{"compound": "α-quartz SiO2", "space_group": "P3221", "system": "(Hf_Si–F_O) defect complex, charge -1, atom: F with 1 Hf at 1.97 Å and 1 O at 2.54 Å, part of the defect", "method": "r²SCAN ΔSCF", "remark": "such values missed their lab check, which had only other elements", "ΔEB(F 1s) relative to F_O (q = +1) [eV]": -7.45, "F 1s initial-state CLS vs. F_O (q = +1) [eV]": -6.69, "final-state relaxation contribution to the F 1s BE shift (reference: F on the O sublattice at charge +1) [eV]": -0.76}